Computed values

triclinic C$_{6}$H$_{7}$N$_{3}$OS in P$\bar{1}$, triclinic / r²SCAN+rVV10 / bulk modulus 19 GPa
monoclinic Co$_{3}$TeO$_{8}$ in P2/c, monoclinic / r²SCAN+U+rVV10 / magnetic moment 0.00 μB per atom
tetragonal InPt$_{2}$Y$_{2}$ in P4/mbm, tetragonal / r2SCAN / nearest neighbours (Pt–Pt) 2.85 Å / nearest neighbours (Y–Pt) 2.85 Å / nearest neighbours (Pt–In) 3.02 Å
tetragonal Au$_{2}$Cu$_{5}$Si in I4/mmm, tetragonal / r2SCAN / reflectance (450 nm) 53 % / reflectance (550 nm) 59 % / reflectance (633 nm) 70 % / reflectance (650 nm) 71 %
monoclinic Sn$_{3}$Mo$_{2}$Zr$_{4}$C$_{3}$ in C2/c, monoclinic, 119Sn Mössbauer spectrum / r2SCAN / mean isomer shift against CaSnO3 or SnO2 2.00 mm/s
orthorhombic AlNi$_{2}$Tm$_{2}$ in Immm, orthorhombic / r2SCAN / elastic constant (C11) 173 GPa / elastic constant (C12) 72.0 GPa / elastic constant (C13) 86.5 GPa / elastic constant (C22) 183 GPa / elastic constant (C23) 57.7 GPa / elastic constant (C33) 150 GPa
orthorhombic GaNi$_{2}$Tm$_{6}$ in Immm, orthorhombic / r2SCAN / absorption of a small sphere in water (400 to 700 nm) 18 μm²/μm³ / absorption of a small sphere in water (700 to 1350 nm) 4.9 μm²/μm³
tetragonal Ru$_{3}$MnHf$_{4}$ in P4/mmm, tetragonal / r2SCAN / mean spins with what they induce (Mn) 0.23 μB